PBE0-D3(BJ) on r²SCAN+rVV10 geometries predicts that the reaction Sn-O + H2O → Sn-OH + H-O of one molecule with one Sn-O bond in a-SnO2 (breaking one 2.05 Å bond, chosen for its low saddle-point energy, between an attacked Sn with 5 O ligands and a leaving O linking 3 Sn at 106° and 126° to the bond) (remark: barely checked against measurements; a learned potential made the glass; other bonds change too; probably about 0.2 eV too low, to judge by coupled cluster on molecules; the search is unsure in glasses with a metal; the attacked bond doesn't fully break) has an ETS (vs. free gas + empty glass) of -0.78 eV. harmonic transition-state theory on r²SCAN+rVV10//rev-vdW-DF2 gives NO* → N* + O* on Al-terminated D0₂₃-ZrAl3(110) (remark: the same calculation in rev-vdW-DF2 missed its lab check on barriers) a log10 k_fwd (s⁻¹) at 200 °C of 11.2, a log10 k_fwd (s⁻¹) at 300 °C of 11.6, a log10 k_fwd (s⁻¹) at 400 °C of 11.8 and a base-10 logarithm of the per-site reverse rate constant in s⁻¹ at 300 °C and unit coverages of -21.2. RPBE//rev-vdW-DF2 predicts that layer of P adatoms on the Al-terminated (100) surface of NiAl (lateral cell area: 1.0 nm²) (remark: not checked against measurements; lies above a mixture of thinner and denser layers in rev-vdW-DF2) has an adlayer formation energy per adsorbate at 7.0/nm², with gaseous PH3 and H2 as reference states of -0.86 eV and an adlayer formation energy per adsorbate at 8.0/nm², with gaseous PH3 and H2 as reference states of -0.71 eV. r²SCAN ΔSCF on r²SCAN+rVV10 geometries gives a C atom (in C6H17N3Zr; bonded to 3 H and N; one of 5 alike) of the adsorbed product of the step O-Zr(NMe2)3* + H → O-Zr(NMe2)2(NMeCH2)* + H2 (earlier: Zr(NMe2)4 binds at O-H and loses NMe2 as HNMe2) on α-cristobalite SiO2(101) with 4.9 single silanols per nm² (coverage 0.61 per nm²) (remark: its lab check passed, but had no case like this; the product may have lower forms) an EB(C 1s) (adsorbate-free surface E_vac = 0, calibrated to one experimental line) of 290.76 eV. rev-vdW-DF2 gives Ni(CH3C(CH2)CH3)(tmeda)Cl adsorbed on Al-terminated Ni2Al3(10-11) (tmeda: tetramethylethylenediamine) (remark: this method missed its lab check; a pose with a barely broken bond is lower; some starts fell apart, so it may be short-lived) a formation energy referenced to solid Ni and gas-phase CH4, NH3, HCl and H2 of 7.12 eV. LAK on r²SCAN geometries gives a Ga atom (bonded to 4 O at 1.80 to 1.92 Å) in amorphous ternary oxide containing gallium and zinc in a mole ratio of 5 to 1 (melt-quench model no. 5, without defects) (remark: such values missed their lab check; a learned potential made the glass) a C_Q(⁷¹Ga) of 18.6 MHz. r²SCAN+rVV10 predicts that polar orthorhombic Hf0.5Zr0.5O2 (space group Pca2_1) with 6.25% of the cations replaced by Al and 6.25% by P (cell and ions relaxed to zero stress, single Hf14Zr14Al2P2O64 SQS cell) (remark: not checked against measurements) has an a of 5.259 Å, a cell length b of 5.006 Å and a c of 5.075 Å. DD-PBE0 on HSE06 geometries gives a Zn substitutional on Ga next to a Zr substitutional on Ga in beta-gallium sesquioxide (charge +1, spin 1/2, on the Ga site with 4 O at a mean 1.84 Å and the Ga site with 6 O at a mean 2.00 Å, about C1 symmetry, nucleus: Ga with 6 O at 1.92 to 2.06 Å, 2.02 Å from the atom with the most spin) (remark: the sign means little, as η is near 1) an e²qQ/h for ⁶⁹Ga of -10.5 MHz. rev-vdW-DF2//r²SCAN+rVV10 gives the etch step (*Ge)SiH3 + HF(g) → *GeH + SiH3F(g) (HF breaking the last Si-Ge back bond) on Ge(111) with a monolayer of H (one on each outermost Ge atom) (1.25 nm² slab model) (remark: r2SCAN+rVV10 missed its lab check on barriers) an activation barrier relative to the adsorbed reactants of 1.39 eV, a TS energy relative to isolated reactants of 1.22 eV and a reverse barrier height measured from the adsorbed product state of 2.06 eV. binary-encounter-Bethe (BEB) theory on G0W0 levels//ωB97X-D3(BJ) predicts that gaseous GaMe3(NCMe) (name: (acetonitrile)trimethylgallium) (remark: this method missed its lab check) has a peak electron-impact TICS of 20.4 Å². rev-vdW-DF2 predicts that atomic O adsorbed on the Al/Cu-terminated (001) surface of η2-CuAl (axis setting b < c < a) (lateral cell area: 1.23 nm²) (remark: the surface itself rearranges) has a Φ at 8.1 adsorbates per nm² of 4.85 eV and an average Bader charge per adsorbate at a coverage of 8.1 nm⁻² of -1.64 e. DFT (r2SCAN) gives interstitial H at the Ga core of the Lomer edge dislocation in GaP (space group F-43m) (Burgers vector 1/2⟨110⟩, line along ⟨110⟩, glide plane (001), core structure: 5/7 ring, one defect per 15.4 Å of line) (remark: this method missed its lab check in Si; includes the potential of a charged line, which depends on the cell; the crystal between the cell's cores is strongly sheared) a defect–dislocation binding energy at EF = EV + 0.34 eV, positive for attraction of 1.68 eV and a defect–dislocation binding energy at EF = EV + 1.14 eV, positive for attraction of 1.46 eV.